Calculations on Ag5Au6Sn [C2/m] with EV93 yield a DOS near E_F (about ±0.4 eV) of 0.283 states/eV per atom. With HLE17, we obtain for CaF6InV [P312] a maximum local spin moment of 1.912 μB. With r²SCAN+SOC, we obtain for Cu at the Zn position (site 6 of 7) in MgSe2Te6Zn7 [Cm] (1 in 14) (remark: doubtful: it includes the strain energy of another functional's geometry) a ΔE_sub of 1.4 eV. Calculations on a neutral Fe-on-Al antisite in Ti2FeIr2CuAl2 [P-4m2] (32-atom cell) with r2SCAN yield an average nearest-neighbor outward relaxation at the defect site of -0.014 Å and a maximum host-atom displacement Δr_max of 0.064 Å. With PBEsol, we obtain for CdHgTe5Zn3 [Cm] a bulk modulus K of 46 GPa. With PBEsol+DMFT, we obtain for L1₂-ordered AgPd3 a maximum dynamically screened moment of a d shell in the paramagnetic state of 0.093 μB, a maximum instantaneous local moment of a d shell of 0.681 μB and an effective mass enhancement of 1.188. With r2SCAN, we obtain for Ti3GaC [Pm-3m] a DOS near E_F (about ±0.4 eV) of 0.629 states/eV per atom. Calculations on Ca2Pd3Al4Ge [P-4m2] with r2SCAN yield a DOS near E_F (about ±0.4 eV) of 0.431 states/eV per atom.